CoPt(100) on a Cu₂SiSe₃(010) substrate by r2SCAN+rVV10 (remark: this method failed a lab check: work of separation) => work of separation 2.36 J/m²
R-3 ScCl3(0001) on P63/mmc MoSe2(0001) by r2SCAN+rVV10 with HSE06 band edges => valence offset (film less substrate) -3.58 eV, conduction offset (film less substrate) 0.172 eV
ZrTe(10-10) on a Mg₂Sn(110) substrate by r2SCAN+rVV10 => shortest distance across 3.01 Å, interface dipole 0.564 eV
MgSe/MgTe₀.₀₆₂₅Se₀.₉₃₇₅ interface on MgSe(001) by HSE06 + spin-orbit coupling => electron barrier from the first layer into the second -0.0180 eV, hole barrier from the first layer into the second -0.315 eV, calculated first layer's gap 3.52 eV, calculated second layer's gap 3.19 eV